Computed values

RPBE at r2SCAN's lattice gives Hf on In's site next to interstitial O in bixbyite In2O3 (Ia-3) (charge -1, C1 symmetry) a bond length r(O–Hf) at the defect centre (80-site cell, one-point Brillouin-zone sampling) of 2.022 Å.